First-principles data

SevenNet-0 (machine-learned potential) run on Ag2Zn5Al in I4/mmm, started as I4/mmm finished: volume per atom = 15.7 Å^3/atom
rVV10 run on C6H7NSe3 in P21/m (remark: without LO-TO splitting) finished: highest-frequency Γ mode without LO–TO splitting = 3097 cm^-1
RPA@r2SCAN run on Hf2MgSi2 in Immm, orthorhombic finished: formation energy per atom = -0.49 eV/atom
r2SCAN run on ordered Sn0.1875Ge0.75Si0.0625 in R3m, rhombohedral, -1.6% biaxial strain in the (0001) plane finished: lattice parameter a = 4.069 Å, lattice parameter c = 81.29 Å, mass density = 5.366 g/cm³, ⟨d_NN⟩ = 2.477 Å, smallest first-neighbour distance of silicon = 2.396 Å, d_max from Si to its first coordination shell = 2.536 Å
vdW-DF run on Bi2PY3 in P-3m1, trigonal (remark: doubtful: it includes the strain energy of another functional's geometry) finished: formation energy per atom = -1.15 eV/atom
PET-MAD-S 1.6 (machine-learned potential) run on ordered Hg0.5Zn0.5Se in Cm, monoclinic, -0.75% uniaxial strain along [11-20] finished: volume per atom = 26.0 Å^3/atom
r2SCAN run on Al3Ru2 in I4/mmm, tetragonal, -0.75% uniaxial strain along [100] (remark: doubtful: the average over energy may be far from the value at the Fermi level itself, and can even change the other way) finished: D(E) averaged from about 0.2 eV below to about 0.2 eV above E_F = 0.234 states/eV per atom
PBEsol run on HgCd2Te3 in Imm2 finished: formation energy per atom = -0.30 eV/atom
LDA run on PdCoNiAuIn6 in Pm, +3% biaxial strain in the (001) plane, other dimensions held finished: D(E) averaged from about 0.2 eV below to about 0.2 eV above E_F = 0.396 states/eV per atom
LDA run on CoMnNiV in Pmmm, orthorhombic finished: volume per atom = 10.4 Å^3/atom
GW (G0W0@r2SCAN) run on O9Si4Sn in C2, monoclinic, at 4.5 GPa finished: theoretical E_gap = 5.35 eV
r2SCAN+SOC run on Sc5Ag4Sn in P4/mmm finished: formation energy per atom = -0.35 eV/atom
TPSS run on BAlN2 in Pca21, -1.5% biaxial strain in the (001) plane finished: theoretical E_g^dir = 4.896 eV
rev-vdW-DF2 run on H4GeNI3 in R3 (remark: doubtful: it relaxed to a cell whose proportions differ from the given one's by over 8%) finished: extinction coefficient κ (λ = 193 nm) = 1.543
LDA run on Cd2HgSe2Te in P3m1, trigonal finished: volume per atom = 29.2 Å^3/atom
r2SCAN+D3(BJ) run on S8W3Zr in P-6m2, hexagonal, on the lattice of W3VS8 finished: ⟨d_NN⟩ = 2.423 Å, mean bond length between the Zr site and its 6 nearest neighbours = 2.482 Å